| Formula | Space group | Functional | Remark | Enthalpy of mixing ΔH_mix from the Fm3̄m end members Mg₃La and Ag₃La [meV/atom] |
|---|---|---|---|---|
| cubic MgAg₂La | Fm3̄m | r2SCAN meta-GGA | doubtful: the cell and its end members may not have kept one structure | -98.97 |